First-principles data

When the point defect W_C in diamond (carbon) (charge +1, spin 1/2, about D2d symmetry, nucleus: W with 12 C at 1.86 to 2.60 Å, part of the defect and with the most spin) is calculated with HSE (remark: transition-metal guests' couplings missed their lab check; much of the isotropic part may be the PAW potential's error; the PAW potential made test molecules' isotropic parts too large; the orbital term is left out, and may be large; the isotropic part lacks core polarization; in a test radical the isotropic part was over 25% off the all-electron value), the principal ¹⁸³W hyperfine value (smallest in size) is -52.5 MHz, the principal ¹⁸³W hyperfine value (middle in size) is -52.5 MHz and the principal ¹⁸³W hyperfine value (largest in size) is -137 MHz.